DFT results

Task: estimate the r2SCAN+rVV10 result for BiAgCa (P63/mmc).
Answer: electrons per atom (filled shells, Ag 4d) 9.9, band centre from the Fermi level (filled shells, Ag 4d) -5.51 eV, electrons per atom (filled shells, Bi 6s) 1.8, band centre from the Fermi level (filled shells, Bi 6s) -11.57 eV, electrons per atom (filled shells, Bi 6p) 4.6 and band centre from the Fermi level (filled shells, Bi 6p) -2.77 eV

Q: What does r2SCAN+U give for α-Cr2SrO4?
A: The electron density of states mass is 2.7 m_e, the effective density of conduction states at 300 K is 1.1e+20 per cm³, the distance to the next conduction band of its spin is 0.03 eV, the hole mass is 5.5 m_e, the hole density of states mass is 6.8 m_e and the effective density of valence states at 300 K is 4.4e+20 per cm³.

Task: estimate the r2SCAN+rVV10 result for Au2BaGeTe2S2 (C2).
Answer: energy above hull 119 meV/atom, cohesive energy 3.82 eV/atom, density 6.58 g/cm³ and formation energy with spin-orbit coupling -0.668 eV/atom

Task: estimate the r2SCAN+rVV10 shifted to the HSE06 gap result for Hg3PuSe2Cl6 (C2/m).
Answer: refractive index at long wavelengths 2.21, electronic permittivity 4.89, refractive index at 589 nm 2.36, birefringence at long wavelengths 0.308, birefringence at 589 nm 0.370 and onset of direct absorption at 1 per μm 2.47 eV

Task: estimate the r²SCAN result for CoFeHf (Imma).
Answer: permittivity at 633 nm (ε1) -0.42 and permittivity at 633 nm (ε2) 30

Task: estimate the r²SCAN result for RuTiBaP2 (I-4m2).
Answer: permittivity at 633 nm (ε1) 2.2 and permittivity at 633 nm (ε2) 15

Q: What does r²SCAN give for IrYbSb (Pnma)?
A: The states at Fermi level with spin-orbit coupling is 2.21 per eV per atom.

Task: estimate the r2SCAN+rVV10 result for TlIn2Br4 (C2/m).
Answer: electrons per atom (filled shells, Tl 6s) 2.0, band centre from the valence band top (filled shells, Tl 6s) -4.18 eV, electrons per atom (filled shells, Tl 6p) 0.8, electrons per atom (filled shells, In 5s) 1.7, band centre from the valence band top (filled shells, In 5s) -3.08 eV and electrons per atom (filled shells, In 5p) 1.0

Q: What does r2SCAN+U give for W2CaO6 (C2/m)?
A: The sizes of spin moments (with spin-orbit coupling, W) is 0.44 μB and the net spin moment (with spin-orbit coupling) is 1.95 μB per formula unit.

Task: estimate the r2SCAN+rVV10 result for CeLi2K2Se4 (C2/m).
Answer: elastic constant (C11) 64.6 GPa, elastic constant (C12) 14.8 GPa, elastic constant (C13) 18.1 GPa, elastic constant (C22) 69.0 GPa, elastic constant (C23) 18.0 GPa and elastic constant (C33) 49.0 GPa

Q: What does r²SCAN give for RhY4 (I41/amd)?
A: The mean Bader basin volume (Y) is 27.2 Å³ and the mean Bader basin volume (Rh) is 39.7 Å³.

Task: estimate the r²SCAN result for Ir3Nb2Mg (P4/mmm).
Answer: mean interband ε2 from 800 to 2500 nm 30